Simulation summary

a Si vacancy with added 2 H near the interface of nitrided SiO2 on 4H-SiC(11-20), 2.2 Å into the 4H-SiC from interface 1; DFT-r2SCAN (remark: one site in one model; shallow levels aren't counted; the defect moves or rebonds away from this site; includes a wider rearrangement of the stack; a broken-symmetry spin state); favored charge state with the Fermi energy at the 4H-SiC VBM: 2 e; stable charge state at the CBM of 4H-SiC: -2 e
N₂H₄* dissociation to 2 NH₂* on the Mo(110) surface covered with 4.5 N(CH₃)₂ per nm², surface cell area 1.12 nm²; harmonic transition-state theory on RPBE//rev-vdW-DF2 (remark: the barrier may be too high, as the path starts above the reactants' lowest state; the layer rearranges into a higher form than its reference, and a lower one may exist; any barrier to entering the layer is left out); base-10 logarithm of the reaction probability per incident gas molecule at 300 °C, if not blocked by the layer: -16.2
strained H/GaN(0001) (ε_∥ = +3.0%, H-covered away from the active site), reaction NH3(g) + CH3* → NH2* + CH4(g) (exchange with a surface group; the molecule's H atom bonds to the surface group's C atom, and the rest of the molecule stays on the surface) at a surface Ga atom, fractional H surface coverage 0.75, Ga-H at a neighbouring site, slab supercell with 1.11 nm² surface area per side; HSE06-D3(BJ)//r²SCAN+rVV10 (remark: not checked against measurements); E_ads before reaction (negative = bound): -1.90 eV; energy change on going from the separated reactants to the separated products: -0.51 eV; reaction energy from separated reactants to adsorbed products, before desorption: -0.62 eV; product desorption energy: 0.11 eV
non-crystalline HfO₂ confined between the (001) faces of two TiN electrodes, F on O's site (2.0 Å into the amorphous HfO2 from the electrode's outer plane; nearest its centre are F at 0.0 Å, Hf at 2.1 Å and Hf at 2.1 Å) in a stack; PBEsol on r²SCAN geometries (remark: atoms' shifts narrowly missed their lab check; one small model of the interface; the stack has a lower, rebuilt form); mean defect-induced chemical shift of the hafnium 4f binding energy (initial state, 2 atoms at 2.1 Å from the defect centre): 0.40 eV; Ti 2p ΔBE due to the defect (initial state, single atom, r = 2.2 Å from the defect centre): -0.16 eV; O 1s ΔBE due to the defect (initial state, single atom, r = 2.6 Å from the defect centre): 0.13 eV; O 1s ΔBE due to the defect (initial state, single atom, r = 2.7 Å from the defect centre): 0.12 eV; N 1s ΔBE due to the defect (initial state, single atom, r = 2.8 Å from the defect centre): 0.04 eV; defect-induced initial-state N 1s binding-energy shift for one atom 2.9 Å from the defect center (lower-valued of 2 site types at that distance): 0.03 eV
Ir thermal ALD on Ir(211) with Ir(C₂H₄)₂(acac) as precursor, O₃ as first co-reactant and H₂ as second co-reactant, doses: 10 Pa for 2 s then 100 Pa for 10 s then 100 Pa for 10 s, with 5 s purges, acac: acetylacetonate; a mean-field microkinetic model on optB88-vdW//rev-vdW-DF2 (worse than guessing on published processes) (remark: this model missed its lab check; every site acts as a step edge in the model; the model has no sink for the precursor's carbon, so any that stays limits growth; no sign that the precursor is stable; near this end, the outcome rests on a by-product's vapour pressure, which is very unsure; near this end, etching may be this functional's error); ALD window upper limit (scan range 50–400 °C): 375 °C
gas-phase abstraction from GeCl₂ by GeH₃ to form GeCl and GeH₃Cl; PBE0-D3(BJ)//ωB97X-D3(BJ); enthalpy change from reactants to products at 298 K: 0.6 kJ mol⁻¹
sphalerite-type CdTe, S substitutional on Te, atoms exchanged with reservoirs of the pure elements; r²SCAN+rVV10 with HSE06 band edges (remark: not checked against measurements); ΔH_f (E_F = E_VBM + E_g/2): -0.31 eV; stable charge state q at midgap E_F: 0.00 e
amorphous SiO₂ with an areal fluorine density of 4.1 atoms/nm², etch step (*O)3SiF + COF2(g) → (*O)2SiF2 + *OCOF (COF2 breaking the Si-O back bond), site: Si, initial bonds: F 1.56 Å, O 1.61 Å, O 1.62 Å, O 1.64 Å, bond broken: 1.64 Å, cell area: 1.45 nm²; r²SCAN+rVV10 (remark: not checked against measurements; one patch of a glass that a learned potential made; one site of one small amorphous model; the surface is metastable, as it has a lower form); adsorption energy E_ads before reaction (negative = exothermic): -0.41 eV; energy change on forming the product from the separated reactants: -1.67 eV
(CH3)3CNH2 adsorbed on Ru(0001) precovered with 5.9 CH3 per nm², 1.02 nm² cell; optB88-vdW//rev-vdW-DF2 (remark: the same calculation in rev-vdW-DF2 missed its lab check on clean surfaces); binding energy to the surface (negative if bound): -0.90 eV; adsorption energy penalty vs. the clean surface (positive = weaker binding): 0.59 eV
Si–Ge bond cleavage in Si(GeH₃)(OH)₂-GeH₃ (a cluster model of SiGe) by HF₂⁻ in aqueous solution, associative pathway, 6 additional explicit waters, etchant concentration 1 mol/L; LC-ωPBE-D3(BJ)/SMD//B3LYP-D4 (remark: this method missed its lab check; ωB97M-V's barriers for Ge and SiGe are far above those from measured etch rates); Gibbs free energy barrier at 25 °C (largest rise from the reactants or any preceding minimum): 57.1 kJ mol⁻¹; common logarithm of the transition-state theory (TST) rate per bond per second in 1 molar etchant at 25 °C: 2.8
a-SiO_x with x = 1.75 (simulation cell: Si₄₀O₇₀), one HF molecule, lowest-energy site in one cell, centered 2.57 Å from the nearest atom of the pristine glass, shortest contact H–O 1.64 Å; PBE0-D3(BJ) on r²SCAN+rVV10 geometries (remark: not checked against measurements; the glass is a bond-switching model); binding energy of the dissolved species in the host (free gas as zero, negative if bound): -0.42 eV
amorphous oxide of Ga and Zn in the atomic ratio 2:1, Zn atom (bonded to 4 O; 3.54 Å from the defect) at interstitial H (charge +1; as a hydroxyl; nearest metals Zn at 2.3 Å, Ga at 2.4 Å, Ga at 2.9 Å, Zn at 3.0 Å and Ga at 3.1 Å); HSE06 on r²SCAN geometries (remark: such values missed their lab check; a learned potential made the glass; includes a lasting rearrangement of the glass); ⁶⁷Zn quadrupole coupling constant (C_Q): 38.5 MHz
Si₂=O• centre in place of the Si₂=N• dangling bond near the interface of Si₃N₄ on the polar faces of GaN, depth 2.5 Å in a-Si₃N₄ from interface 2 with the N face (0001̄) of GaN; DFT-HSE06 (remark: one site in one model; shallow levels aren't counted; its depth differs with its charge); equilibrium trap charge state with the Fermi level at E_v of GaN: 2 e; thermodynamically stable charge state at E_F = E_CBM in GaN: 0.00 e
CuAl2 [I4/mcm], randomly placed Sn atoms on Al sites, 11.9 per 100 lattice sites, or 18% of the Al sites; DFT-PBEsol; minimum interatomic distance r_min for Sn-Sn pairs: 2.83 Å; closest Sn···Cu contact: 2.59 Å; closest Sn···Al contact: 2.72 Å; minimum interatomic distance r_min for Cu-Cu pairs: 2.41 Å; closest Cu···Al contact: 2.46 Å; minimum interatomic distance r_min for Al-Al pairs: 2.65 Å
polar orthorhombic HfO₂ [Pca2₁, No. 29], Ta substitutional on Hf next to a Zr substitutional on Hf, charge -1, spin 1, about C1 symmetry, nucleus: Zr with 7 O at 2.06 to 2.32 Å, part of the defect, 3.34 Å from the atom with the most spin; DD-PBE0 on HSE06 geometries (remark: the electron may be partly the host's own); ∫(ρ↑ − ρ↓) dV over the atom's Voronoi cell: 0.058 electrons
amorphous In-Ga-Zn oxide (In:Ga:Zn = 1:4:1), Ga atom (bonded to 4 O; 2.82 Å from the defect) at an O vacancy holding one H (charge +1; as H on metal; the missing O was bonded to 1 In, 2 Ga and 1 Zn; nearest metals Ga at 1.8 Å, In at 2.3 Å, Ga at 2.8 Å, Zn at 2.9 Å and Zn at 3.2 Å); HSE06 on r²SCAN geometries (remark: such values missed their lab check; a learned potential made the glass); C_Q(⁷¹Ga): 17.3 MHz